{"formula": "hexagonal GaN", "case": "F_N-Mg_Ga pair, charge 0, spin 1/2, about C1 symmetry, nucleus: Ga with 3 N at 1.95 to 1.96 Å, with the most spin", "xc": "HSE06", "remark": "this charge is never the stable one; the isotropic part lacks core polarization", "isotropic ⁶⁹Ga hyperfine coupling a [MHz]": 2061, "axial ⁶⁹Ga hyperfine coupling b (A∥ = a + 2b) [MHz]": 91.9}
{"formula": "β-Ga2O3", "case": "Be_Ga-V_Ga pair, charge -1, spin 1/2, on the Ga site with 4 O at a mean 1.84 Å and the Ga site with 6 O at a mean 2.00 Å, about C1 symmetry, nucleus: Ga with 5 O at 1.86 to 2.05 Å, 2.72 Å from the atom with the most spin", "xc": "DD-PBE0 on HSE06 geometries", "remark": "this charge is never the stable one; the ground state is unsure; the isotropic part lacks core polarization", "isotropic ⁶⁹Ga hyperfine coupling a [MHz]": -10.7, "axial ⁶⁹Ga hyperfine coupling b (A∥ = a + 2b) [MHz]": 1.01}